First-principles data

[M08-HX] Hg5SeTe4 [Cm], Cd substituting for Hg (site 5 of 5), 1 in 15: calculated width of the largest electronic gap close to E_F = 2.224 eV, calculated E_gap (HOMO-LUMO) = 2.224 eV